Simulation summary

## rhombohedral Y7FeCl12 in R-3
r2SCAN+rVV10 results
electric field gradient (EFG) V_zz at iron nuclei: 8.50 ×10²¹ V/m²
electric field gradient asymmetry η at the iron nucleus: 0.24

## hexagonal Pt2Ga in P63/mmc
r2SCAN meta-GGA results
electric field gradient (EFG) V_zz at gallium nuclei: 9.32 ×10²¹ V/m²
electric field gradient asymmetry η at the gallium nucleus: 0.00
magnitude of C_Q(Ga): 38.5 MHz
highest nuclear quadrupole resonance frequency of gallium: 19.3 MHz

## hexagonal Y3Mg3IrCuZn in P-6
r2SCAN meta-GGA results
electric field gradient (EFG) V_zz at copper nuclei: 0.90 ×10²¹ V/m²
electric field gradient asymmetry η at the copper nucleus: 0.00
magnitude of C_Q(Cu): 4.78 MHz
highest nuclear quadrupole resonance frequency of copper: 2.39 MHz
electric field gradient (EFG) V_zz at zinc nuclei: 2.53 ×10²¹ V/m²
electric field gradient asymmetry η at the zinc nucleus: 0.00

## orthorhombic La3PdAu3 in Imm2
r2SCAN meta-GGA results
electric field gradient (EFG) V_zz at palladium nuclei: 12.0 ×10²¹ V/m²
electric field gradient asymmetry η at the palladium nucleus: 0.25
magnitude of C_Q(Pd): 191 MHz
highest nuclear quadrupole resonance frequency of palladium: 56.5 MHz